{"formula": "AcH2 (111)/NaBr (100) interface, coincidence cell 3", "xc": "r²SCAN+rVV10", "smallest cross-interface atomic separation [Å]": 2.39, "interface dipole (ID) [eV]": 0.294}
{"formula": "PtSe2/MoS2 bilayer", "xc": "r²SCAN+rVV10", "binding energy per unit area [meV Å⁻²]": 16.0, "d_int [Å]": 3.45, "interfacial dipole shift [eV]": -0.0319}
{"formula": "I4/mmm In(101) on P4/nmm AgLaOS(001)", "xc": "r²SCAN+rVV10 with HSE06 band edges", "remark": "this method failed a lab check: a barrier's change between two metals on one substrate", "n-SBH [eV]": 1.38, "p-SBH [eV]": 1.02}
{"formula": "P63/mmc NiSb(10-10) on Cmcm Ta3N5(001)", "xc": "r²SCAN+rVV10", "remark": "this method failed a lab check: work of separation", "work of interfacial separation [J m⁻²]": 1.14}
{"formula": "In0.5625Ga0.4375As/In0.5Al0.5As0.0625P0.9375 on InP(001)", "xc": "HSE06 with spin–orbit coupling", "conduction band offset Ec(In0.5Al0.5As0.0625P0.9375) − Ec(In0.5625Ga0.4375As) [eV]": 0.654, "valence band offset Ev(In0.5625Ga0.4375As) − Ev(In0.5Al0.5As0.0625P0.9375) [eV]": 0.541, "calculated band gap Eg of In0.5625Ga0.4375As [eV]": 0.601, "calculated band gap Eg of In0.5Al0.5As0.0625P0.9375 [eV]": 1.80}
{"formula": "Al0.75Ga0.25As0.375P0.625/MgS on GaAs(110)", "xc": "HSE06 with spin–orbit coupling", "valence band offset Ev(Al0.75Ga0.25As0.375P0.625) − Ev(MgS) [eV]": 2.25, "calculated band gap Eg of Al0.75Ga0.25As0.375P0.625 [eV]": 1.98, "calculated band gap Eg of MgS [eV]": 4.53}
{"formula": "PdCoO2 (01-12)/Ti3InN (100) interface", "xc": "r²SCAN+rVV10", "work of interfacial separation [J m⁻²]": 3.49, "smallest cross-interface atomic separation [Å]": 2.06, "contact potential difference V_CPD [eV]": 1.44}
{"formula": "P63/mmc BN(0001) on P21 Te2O5(100)", "xc": "r²SCAN+rVV10", "work of interfacial separation [J m⁻²]": 0.172, "smallest cross-interface atomic separation [Å]": 2.57, "interface dipole (ID) [eV]": -0.528}
{"formula": "Fe (110)/trigonal GeO2 (01-11) interface, coincidence cell 2", "xc": "r²SCAN+rVV10 with HSE06 band edges", "remark": "this method failed a lab check: a barrier's change between two metals on one substrate", "n-SBH [eV]": 1.95, "p-SBH [eV]": 3.48}
{"formula": "TiIr3Al2", "sg": "P4/mmm", "xc": "r2SCAN", "incompressibility [GPa]": 250}
{"formula": "MgS1−xTex (x = 0.125)/ZnSe1−xTex (x = 0.1875) on Zn0.875Cd0.125Se(001)", "xc": "HSE06 with spin–orbit coupling", "conduction band offset Ec(ZnSe0.8125Te0.1875) − Ec(MgS0.875Te0.125) [eV]": -0.438, "valence band offset Ev(MgS0.875Te0.125) − Ev(ZnSe0.8125Te0.1875) [eV]": -0.972, "calculated band gap Eg of MgS0.875Te0.125 [eV]": 3.43, "calculated band gap Eg of ZnSe0.8125Te0.1875 [eV]": 2.02}
{"formula": "film of hexagonal MoS2 (0001) on AlGaAs2 (112) [zincblende (110)]", "xc": "r²SCAN+rVV10 with HSE06 band edges", "valence band offset Ev(MoS2) − Ev(AlGaAs2) [eV]": -0.230, "conduction band offset Ec(MoS2) − Ec(AlGaAs2) [eV]": -0.534}
{"formula": "PdCoO2 (01-12)/InN (11-20) interface", "xc": "r²SCAN+rVV10", "smallest cross-interface atomic separation [Å]": 1.98, "interface dipole (ID) [eV]": 0.424}
{"formula": "Pnma BaCl2(100) on F-43m CdTe(100)", "xc": "r²SCAN+rVV10", "work of interfacial separation [J m⁻²]": 0.491, "smallest cross-interface atomic separation [Å]": 2.81, "interface dipole (ID) [eV]": 0.0571}
{"formula": "Ta (110)/IrGe (101) interface", "xc": "r²SCAN+rVV10", "work of interfacial separation [J m⁻²]": 4.75, "smallest cross-interface atomic separation [Å]": 2.55, "contact potential difference V_CPD [eV]": -0.0343}
{"formula": "Pd2B (101)/BaCu2O2 (100) interface", "xc": "r²SCAN+rVV10", "remark": "this method failed a lab check: work of separation", "work of interfacial separation [J m⁻²]": 1.57}
{"formula": "LaCuSn", "sg": "P63/mmc, hexagonal", "xc": "r²SCAN+rVV10", "E_form [eV per atom]": -0.68}
{"formula": "film of SrF2 (110) on Y2Ti2O7 (110)", "xc": "r²SCAN+rVV10 with HSE06 band edges", "valence band offset Ev(SrF2) − Ev(Y2Ti2O7) [eV]": -2.44, "conduction band offset Ec(SrF2) − Ec(Y2Ti2O7) [eV]": 2.13}
{"formula": "film of RbSmO2 (10-14) on YNiSb (110)", "xc": "r²SCAN+rVV10 with HSE06 band edges", "remark": "4f levels left out", "valence band offset Ev(RbSmO2) − Ev(YNiSb) [eV]": -3.63, "conduction band offset Ec(RbSmO2) − Ec(YNiSb) [eV]": 0.850}
{"formula": "Cs2O (0001)/cubic C (111) interface, coincidence cell 4", "xc": "r²SCAN+rVV10", "smallest cross-interface atomic separation [Å]": 3.11}
{"formula": "RhSi (111)/CdF2 (111) interface", "xc": "r²SCAN+rVV10", "smallest cross-interface atomic separation [Å]": 2.31}
{"formula": "Zr5Ge3 (10-10)/orthorhombic SrZrO3 (001) interface", "xc": "r²SCAN+rVV10", "smallest cross-interface atomic separation [Å]": 2.02, "interface dipole (ID) [eV]": 0.952}
{"formula": "film of hexagonal MoTe2 (0001) on GaGeTe (0001)", "xc": "r²SCAN+rVV10 with HSE06 band edges", "valence band offset Ev(MoTe2) − Ev(GaGeTe) [eV]": -0.443, "conduction band offset Ec(MoTe2) − Ec(GaGeTe) [eV]": -0.0388}
{"formula": "CsF (100)/Ba5Nb4O15 (0001) interface", "xc": "r²SCAN+rVV10", "work of interfacial separation [J m⁻²]": 0.643, "smallest cross-interface atomic separation [Å]": 2.59, "interface dipole (ID) [eV]": -0.686}
{"formula": "DyH2 (110)/hexagonal GaN (11-20) interface, coincidence cell 3", "xc": "r²SCAN+rVV10", "smallest cross-interface atomic separation [Å]": 1.71, "interface dipole (ID) [eV]": -2.38}
{"formula": "film of GaSb (110) on BaSnO3 (100)", "xc": "r²SCAN+rVV10 with HSE06 band edges", "valence band offset Ev(GaSb) − Ev(BaSnO3) [eV]": 2.62, "conduction band offset Ec(GaSb) − Ec(BaSnO3) [eV]": 0.647}
{"formula": "Cu (100)/SiGe (110) interface", "xc": "r²SCAN+rVV10 with HSE06 band edges", "remark": "this method failed a lab check: a barrier's change between two metals on one substrate", "n-SBH [eV]": 0.798, "p-SBH [eV]": 0.210}
{"formula": "TiO2 (112) (I41/amd)/In2S3 (001) interface", "xc": "r²SCAN+rVV10", "work of interfacial separation [J m⁻²]": 0.671, "smallest cross-interface atomic separation [Å]": 2.20, "interface dipole (ID) [eV]": 0.195}
{"formula": "ZnxCd1−xSe (x = 0.5)/ZnxMg1−xSe (x = 0.25) on InP(001)", "xc": "HSE06 with spin–orbit coupling", "conduction band offset Ec(Zn0.25Mg0.75Se) − Ec(Zn0.5Cd0.5Se) [eV]": 0.738, "valence band offset Ev(Zn0.5Cd0.5Se) − Ev(Zn0.25Mg0.75Se) [eV]": 0.620, "calculated band gap Eg of Zn0.5Cd0.5Se [eV]": 1.75, "calculated band gap Eg of Zn0.25Mg0.75Se [eV]": 3.11}
{"formula": "ordered CaGe0.75Si0.25", "sg": "Pm, monoclinic", "case": "partner: GaN(10-10)", "xc": "PBEsol", "PBEsol work of adhesion Wad with GaN(10−10) [J m⁻²]": 1.25, "wetting ratio with the (10−10) surface of GaN calculated using the PBEsol functional": 0.74}
{"formula": "a-SiO0.8N0.8 on 4H-SiC", "xc": "r²SCAN with hybrid band edges", "remark": "a learned potential made the glass", "valence band offset Ev(4H-SiC) − Ev(Si1O0.8N0.8) [eV]": 0.931}
{"formula": "ML MoS2 contacted by Cr (110)", "xc": "r²SCAN+rVV10", "remark": "the sheet didn't stay whole", "work per unit area to rigidly separate the interface [J m⁻²]": 2.05, "interlayer spacing at the contact [Å]": 2.09, "contact work function [eV]": 5.12, "shift of the vacuum level caused by the 2D overlayer [eV]": -0.184}